Simulation summary

Q: What does r2SCAN give for NbAg in No. 67?
A: The mean atomic volume is 17.6 A^3/atom.

Task: estimate the PBEsol result for LiTaO₂ in No. 194.
Answer: mean atomic volume 9.4 A^3/atom

Task: estimate the r2SCAN result for InGaAl₂N₃P in No. 160 (2 + 2 superlattice).
Answer: mean atomic volume 13.9 A^3/atom

Task: estimate the HSE03+SOC result for Zr₂NbVC₂N₂ in No. 10 (2 + 2 superlattice).
Answer: mean atomic volume 11.0 A^3/atom